DFT results

[PBEsol+DMFT] Ba2YFe3O8 in P4/mmm, -2.25% equibiaxial strain in (100): largest long-lived d-shell local moment in the paramagnetic state = 4.642 Bohr magnetons, max. instantaneous d moment = 4.676 Bohr magnetons
[PBEsol+DMFT] Mn4Co3Ni in I4/mmm: largest long-lived d-shell local moment in the paramagnetic state = 3.265 Bohr magnetons, max. instantaneous d moment = 3.485 Bohr magnetons
[PBEsol+DMFT] Co3AsO8 in R-3m, external pressure of 20 GPa: largest long-lived d-shell local moment in the paramagnetic state = 0.571 Bohr magnetons, max. instantaneous d moment = 1.387 Bohr magnetons, mass enhancement m*/m = 2.012
[PBEsol+DMFT] LuY2Fe9 in R-3m: largest long-lived d-shell local moment in the paramagnetic state = 1.299 Bohr magnetons, max. instantaneous d moment = 2.135 Bohr magnetons, mass enhancement m*/m = 2.698